Computed values

| formula | space group | theory | remark | magnetic moment per atom [μ_B/atom] |
|---|---|---|---|---|
| ScHSe | P-6m2, no. 187 | r²SCAN+rVV10 | - | 0.00 |
| LiAtCl6 | R-3, no. 148 | r²SCAN+rVV10 | - | 0.00 |
| WMnP | Pnma | r²SCAN | - | 0.00 |
| Pd2PtCdTl2 | Cmmm, no. 65 | r²SCAN | - | 0.00 |
| YGa2 | P6/mmm, no. 191 | r²SCAN+rVV10 | - | 0.00 |
| CsAsH2 | P4/mbm, no. 127 | r²SCAN+rVV10 | - | 0.00 |
| BaAc2AgO5 | P4/mbm, no. 127 | r²SCAN | the magnetic order is undecided | 0.00 |
| AcAsO4 | I4_1/a, no. 88 | r²SCAN | - | 0.00 |
| GeS | C2/m, no. 12 | r²SCAN+rVV10 | - | 0.00 |
| TlZnMoO4(OH) | P2_1/c, no. 14 | r²SCAN+rVV10 | - | 0.00 |
| Sb2Te3 | P-3m1, no. 164 | r²SCAN+D4 | - | 0.00 |
| K3Au3As2 | R-3m, no. 166 | r²SCAN+rVV10 | - | 0.00 |
| CsK2PdH3 | P4/mmm, no. 123 | r²SCAN | - | 0.00 |
| CdIn4Sb4S | R3m | r²SCAN+rVV10 | - | 0.00 |
| NbO2F | Pma2, no. 28 | r²SCAN+rVV10 | - | 0.00 |
| GdMo2Al4 | I4/mmm, no. 139 | r²SCAN | - | 1.01 |
| Tl2AgCuS2 | P2_1/m, no. 11 | r²SCAN | - | 0.00 |
| Tl2NiSiSe4 | I4/mcm | r²SCAN+rVV10 | - | 0.00 |
| Sc2CBr2 | P-3m1 | r²SCAN+rVV10 | - | 0.00 |
| Y8C3I9 | C2/m, no. 12 | r²SCAN+rVV10 | the magnetic order is undecided | 0.02 |
| Sn2SiSF6 | P1, no. 1 | r²SCAN+rVV10 | - | 0.00 |
| BaPb3Cl8 | Pm, no. 6 | r²SCAN+rVV10 | - | 0.00 |
| Nb2C | P-3m1, no. 164 | r²SCAN+rVV10 | - | 0.00 |
| TlLaGeS4 | P2_1, no. 4 | r²SCAN | - | 0.00 |